First-principles data

formula; space group; system; functional; remark; result
RuZrN2; P-6m2; -; TPSS; -; density of states N(E) averaged over approximately E_F ± 0.2 eV 0.688 states/eV per atom
Ti2MoZrSi4; Pmmm; -; LDA (VWN); -; density of states N(E) averaged over approximately E_F ± 0.2 eV 0.560 states/eV per atom
TaZrPb2O6; P4/mmm; biaxially strained by -2.25% in the (001) plane, cell otherwise fixed; r²SCAN; -; "density of states N(E) averaged over approximately E_F ± 0.2 eV 0.422 states/eV per atom; energy relative to the unstrained structure 22.01 meV per atom; average of the two in-plane principal stresses (tension taken as positive) -11.50 GPa"
Mg6LuSc; P-6m2; +3.6% shear strain between [11-20] and [0001]; PBE; -; density of states N(E) averaged over approximately E_F ± 0.2 eV 0.861 states/eV per atom
Cr3C2N; P-62m; biaxially strained by +1.6% in the (0001) plane, cell otherwise fixed; LDA (VWN); doubtful; density of states N(E) averaged over approximately E_F ± 0.2 eV 0.410 states/eV per atom
Zn2CaSb2; P-3m1; -; PBEsol+D3(BJ); -; density of states N(E) averaged over approximately E_F ± 0.2 eV 0.042 states/eV per atom
CrWGe2Si2; Amm2; (001) biaxial strain, ε = +3%; PBE; doubtful; density of states N(E) averaged over approximately E_F ± 0.2 eV 0.182 states/eV per atom
CuAgCo2; Cm; -; PBEsol; -; "density of states N(E) averaged over approximately E_F ± 0.2 eV 0.900 states/eV per atom; average Fermi velocity 2.940 10⁵ m/s; spin polarization around the Fermi energy -62.79 %; highest spin moment of any atom 1.645 μB"